BaSbSr (F-43m, #216) by r2SCAN+rVV10 -> spectral reflectance R(λ) at 450 nm 33 %, spectral reflectance R(λ) at 550 nm 24 %, spectral reflectance R(λ) at 633 nm 21 %, spectral reflectance R(λ) at 650 nm 20 %
BrClHg2P (C2/m, #12) by r2SCAN+rVV10 -> electric field gradient (EFG) Vzz at phosphorus nuclei 4.23 ×10²¹ V/m², η of the EFG at P 0.11, electric field gradient (EFG) Vzz at bromine nuclei 9.60 ×10²¹ V/m², η of the EFG at Br 0.55, magnitude of the Br quadrupole coupling constant 71.7 MHz, highest zero-field quadrupole resonance frequency of the Br nuclei 37.6 MHz
La2C2S (C2/c) by r2SCAN -> Fermi-level density of states 0.30 per eV per atom
TmRuB2 (Pnma) by r2SCAN -> second-order elastic constant C44 143 GPa, second-order elastic constant C55 136 GPa, second-order elastic constant C66 97.5 GPa
Mg4Pt7Si6 (Im-3m) by r2SCAN -> cell volume per atom 15.3 Å^3/atom
LiNa3NiO6Ru (C2, #5) by r2SCAN+U -> energy above the convex hull 12 meV per atom, volumetric mass density 4.50 g/cm³
Ir2LaMg3PdY2 (Amm2, #38) by r2SCAN -> bulk modulus B0 86 GPa
SrMoON2 (P1) by r2SCAN -> second-order elastic constant C44 58.1 GPa, second-order elastic constant C55 54.4 GPa, second-order elastic constant C66 82.7 GPa, second-order elastic constant C14 -11.1 GPa, second-order elastic constant C15 -0.8 GPa, second-order elastic constant C16 3.5 GPa